| formula | space group | case | functional | remark | Seebeck coefficient at 300 K (doping 1e+18 per cm³) [μV/K] | Seebeck coefficient at 300 K (doping 1e+19 per cm³) [μV/K] | Seebeck coefficient at 300 K (doping 1e+20 per cm³) [μV/K] | Seebeck coefficient at 300 K (doping 1e+21 per cm³) [μV/K] |
|---|---|---|---|---|---|---|---|---|
| rubidium perchlorate (RbClO$_{4}$) | Pnma | holes in the valence band | HSE06 + SOC | The holes are so heavy that they may hop rather than move in bands, which the calculation assumes | 832 | 634 | 436 | 240 |